rVV10 run on WC-type MoP, ε_[1-100] = +2.4%, uniaxial finished: wavenumber of the lowest-lying optical phonon at the Brillouin zone centre (negative if imaginary) = 371.2 cm^-1
PBEsol run on Zn3Pb2SiP6 (C2) finished: wavenumber of the lowest-lying optical phonon at the Brillouin zone centre (negative if imaginary) = 54.72 cm^-1
PBEsol run on tetragonal Zn5Cu4 (I4/mmm, tetragonal) finished: wavenumber of the lowest-lying optical phonon at the Brillouin zone centre (negative if imaginary) = 99.66 cm^-1
PBEsol run on orthorhombic VTi3C4 (Cmmm, orthorhombic) finished: wavenumber of the lowest-lying optical phonon at the Brillouin zone centre (negative if imaginary) = 218.6 cm^-1, electron-phonon mass enhancement parameter λ = 0.453, electron mean free path λ (300 K) = 6.042 nm
PET-OMat-S (machine-learned potential) run on cubic HfTaV4 (F-43m, cubic) finished: wavenumber of the lowest-lying optical phonon at the Brillouin zone centre (negative if imaginary) = 134.0 cm^-1
MACE-MPA-0 (machine-learned potential) run on cubic CaMnCr4Se8 (F-43m, cubic) finished: wavenumber of the lowest-lying optical phonon at the Brillouin zone centre (negative if imaginary) = 76.25 cm^-1
r2SCAN run on orthorhombic BaLaCuSe3 (Cmcm, orthorhombic) finished: wavenumber of the lowest-lying optical phonon at the Brillouin zone centre (negative if imaginary) = 44.61 cm^-1
PET-MAD-S 1.6 (machine-learned potential) run on hexagonal FrInTe2 (P63/mmc, hexagonal), with the lattice vectors of FrLuTe2 finished: wavenumber of the lowest-lying optical phonon at the Brillouin zone centre (negative if imaginary) = 23.29 cm^-1
r2SCAN run on rhombohedral ordered Ba0.5Sr0.5TeO3 (R-3, rhombohedral) finished: wavenumber of the lowest-lying optical phonon at the Brillouin zone centre (negative if imaginary) = 71.01 cm^-1, average ε∞ = 3.309, polarization-averaged long-wavelength refractive index = 1.819, birefringence Δn (ne − no) = -0.164
HSE06 run on tetragonal HfNb2N (P4/nmm, tetragonal) finished: wavenumber of the lowest-lying optical phonon at the Brillouin zone centre (negative if imaginary) = 75.37 cm^-1
r2SCAN run on orthorhombic ordered Ge1.5Si1.5C (Pmm2, orthorhombic) finished: wavenumber of the lowest-lying optical phonon at the Brillouin zone centre (negative if imaginary) = 96.59 cm^-1
PBEsol run on Sc3Pt2Al (Immm), -3% biaxial strain in the (001) plane finished: wavenumber of the lowest-lying optical phonon at the Brillouin zone centre (negative if imaginary) = 62.20 cm^-1